r2SCAN gives vacancy-mediated Zn diffusion on the Y sublattice in cubic Y2O3 (Ia-3, #206) (path: the lowest for long-range travel, charge -4) (remark: the pair may not be bound; a rival form or path lies close; not checked against measurements) an activation energy for migration under hydrostatic strain, volume change +1.5% of 2.503 eV, an activation energy for migration in the most favorable orientation, (001) biaxial strain of -2% of 1.920 eV, an activation energy for migration in the most favorable orientation, (001) biaxial strain of +2% of 2.347 eV, a minimum hopping barrier among orientations at ε = -1% under uniaxial stress σ ∥ [110] of 2.338 eV and a minimum hopping barrier among orientations at ε = +1% under uniaxial stress σ ∥ [110] of 2.397 eV.
PBE0-D3(BJ)/SMD//B3LYP-D4 predicts that Si–C bond breaking by HF molecules in aqueous solution for Si(OH)3–CF3, a cluster model of an unexposed or plasma-treated low-k dielectric film (3 further explicit waters, etchant at 1 mol/L, associative path) (remark: this method missed its lab check) has a Δ‡G at 25 °C (greatest increase from the reactants or any preceding local minimum) of 84.6 kJ/mol and a decadic logarithm of the Eyring–Polanyi rate per bond in s⁻¹ at 25 °C with etchant at 1 mol dm⁻³ of -2.0.
r²SCAN+rVV10 gives a gain peak (mostly the O-H stretch of weakly hydrogen-bonded OH bonded to Hf and Si) in the infrared difference spectrum (after less before, reacting groups only, field normal to the surface, 20 cm-1 line width) of the step B-O-H* + Hf(NMe2)4 → B-O-Hf(NMe2)3* + HNMe2 (earlier: BCl3 binds at O-H and loses Cl as HCl, then H2O replaces the grafted group's Cl with OH, releasing HCl (twice)) on low-cristobalite SiO2(101) (single-silanol coverage: 4.9 nm⁻²) (1.6 nm² cell) (remark: not checked against measurements; the product may have lower forms) an IR intensity gain per cell, expressed as a single line of equal peak height of 27 km/mol.
HSE06 predicts that a near-interface Ge dangling bond with three Ge back-bonds at Al2O3/Ge(001) (0.7 Å into the Ge from interface 1, the upper (001) face of Ge against Al2O3, total charge 0, reaction: Ge-H + H2O → Ge-OH + H2) (remark: one path at one site in one model; an end point may not be fully relaxed; more than one step, with one saddle converged; not checked against measurements) has an energy at the top of the reaction barrier, taking the isolated uncharged passivated site plus H2O in vacuum as zero of 1.71 eV.
ωB97M-V//ωB97X-D3(BJ) gives the gas-phase ligand exchange SiH2(CH3)[N(CH3)2] + BH3 ⟶ SiH3N(CH3)2 + BH2CH3 (remark: not checked against measurements) a singlet TS enthalpy relative to isolated reactants (T = 298 K) of 24.6 kJ/mol.
HSE06 ΔSCF on r²SCAN geometries gives Zr replacing Hf next to Si replacing Hf in monoclinic HfO2 (P21/c, #14) (charge 0, atom: Si with 4 O at 1.64 to 1.73 Å, part of the defect) (remark: such values missed their lab check; the frozen core may make Si's shifts 10 to 20% too large) a Si 2p XPS chemical shift vs. Si on the Hf site (q = 0) of -0.03 eV.
HSE06 ΔSCF on r²SCAN geometries gives a Zn atom (neighbours O at 1.97, 1.99 and 2.03 Å; H at 1.59 Å; nearest metal Zn at 2.75 Å; 1.59 Å from the defect) at an O vacancy with one H 3.9 Å away (charge -1; as H on metal; the missing O was bonded to 1 In and 3 Zn; the metals nearest to the vacant site are Zn at 1.5 Å, Zn at 1.7 Å, Zn at 1.8 Å, Zn at 2.6 Å and Zn at 2.9 Å) in amorphous In-Zn-O with In:Zn = 1:3 (remark: not checked against measurements; a learned potential made the glass; metals trap two of the electrons, and in HSE06 such forms are almost never as stable as charge +1; without the cell's charged background, about 0.2 eV higher per unit of positive charge) a XPS chemical shift ΔEb of the Zn 2p level relative to its mean in the defect-free film of -0.16 eV.
HSE06 band edges on the r²SCAN+rVV10 line-up predicts that wurtzite Al0.67Sc0.33N(0001) grown on Pt(111) and capped with W(110), under short-circuit conditions (8 cation planes thick, ordered alloy with zigzag chains of the rarer cation, fcc Pt and bcc W strained to fit the film, abrupt single-domain model, polarized toward the top interface) (remark: this method missed its lab check; an electrode reconstructed) has an electron barrier height for polarization directed away from the interface of 2.14 eV, an n-type SBH (polarization into the interface) of 1.78 eV, a hole SBH at the interface on the tail side of the polarization vector of 1.99 eV and a Φp (P pointing toward the interface) of 2.35 eV.
HSE06 gives P replacing Si next to Ge replacing Si in β-Si3N4 (charge 0, spin 1/2, about C1 symmetry, nucleus: P with 4 N at 1.57 to 1.67 Å, part of the defect, 3.07 Å from the atom with the most spin) (remark: this charge is never the stable one; the isotropic part lacks core polarization) a ³¹P principal hyperfine coupling constant (smallest in magnitude) of 141 MHz, a ³¹P A-tensor principal component of second-largest magnitude of 143 MHz and a ³¹P HFC Azz (principal value of largest magnitude) of 196 MHz.
LAK on r²SCAN geometries predicts that a Ga atom (bonded to 5 O; to 4 O without the defect; 2.57 Å from the defect) at an O vacancy holding two H (charge +2; as one H on metal and a hydroxyl; the missing O was bonded to 2 Ga and 1 Zn; nearest metals Zn at 1.7 Å, Ga at 1.8 Å, Ga at 3.1 Å, Ga at 3.3 Å and Ga at 3.3 Å) in amorphous Ga-Zn-O with Ga:Zn = 2:1 (remark: such values missed their lab check; a learned potential made the glass; includes a lasting rearrangement of the glass; the sign means little, as η is near 1) has a ⁷¹Ga quadrupole coupling C_Q (eQV_zz/h) of 25.9 MHz.
a mean-field microkinetic model on r²SCAN+rVV10//rev-vdW-DF2 (worse than guessing on published processes) predicts that thermal atomic layer deposition of Ni on Ni(111) with Ni[MeC(NMe)2]2 as precursor and O2 as co-reactant (doses: 10 Pa for 2 s then 100 Pa for 10 s, with 5 s purges, Me-amd: N,N'-dimethylacetamidinate) (remark: this model missed its lab check; the growth of metal is probably false, as such processes give oxides; the model has no sink for the precursor's carbon, so any that stays limits growth; saturation is unsure, as dense layers rebuild the surface; no growth of Ni, with solid C favoured; that may be false, as this functional puts deposition too far uphill) has a net growth per cycle (GPC) of Ni at 200 °C of 0.00 atoms/nm².
r²SCAN+rVV10 with HSE06 band edges + a hydrogenic model with r²SCAN's band mass gives Ag in an interstitial position in 1T-HfS2 (P-3m1, #164) (remark: a lower state may be missing; less sure for a partly filled d or f shell) a (0/+) charge transition level above the VBM of 1.83 eV and a (0/+) charge transition level below the CBM of 0.02 eV.